{"formula": "MgS3Te2Zn4", "sg": "Imm2, No. 44", "xc": "GGA-PBEsol", "formation enthalpy [eV per atom]": -0.7}
{"formula": "sodium manganese antimonide NaMnSb", "sg": "P4/nmm, No. 129", "case": "-1% [100] uniaxial strain", "xc": "PBEsol+DMFT", "maximum long-time d-shell magnetic moment in the paramagnetic phase [μB]": 4.784, "max. instantaneous d moment [μB]": 4.807}
{"formula": "Ge3N4 (germanium(IV) nitride)", "sg": "P31c, No. 159", "case": "under biaxial strain of +3.6% in the (11-20) plane", "xc": "r²SCAN", "energy relative to the unstrained structure [meV per atom]": 34.68, "⟨σ∥⟩ (tension positive) [GPa]": 12.09}
{"formula": "AsNO", "sg": "Cc, No. 9", "xc": "GW (G0W0 from r2SCAN)", "calculated minimum direct band gap [eV]": 5.605}
{"formula": "As2O8SrZr", "sg": "C2/m, No. 12", "xc": "LAK", "calculated energy band gap [eV]": 4.4}
{"formula": "BaPtWO6", "sg": "P312", "xc": "GGA-PBEsol", "calculated minimum direct band gap [eV]": 1.756}
{"formula": "Cd3In6O12SrTe", "sg": "R3m, No. 160", "xc": "r²SCAN", "highest phonon frequency at q = 0 for the cell used in the calculation [cm-1]": 651.9, "enthalpy of mixing ΔH_mix from the I-43m end members Sr4In6O12Te and Cd4In6O12Te [meV per atom]": 1.652}
{"formula": "MoS2Se2V", "sg": "P3m1, No. 156", "xc": "r²SCAN", "remark": "doubtful: it includes the strain energy of another functional's geometry", "formation enthalpy [eV per atom]": -0.9}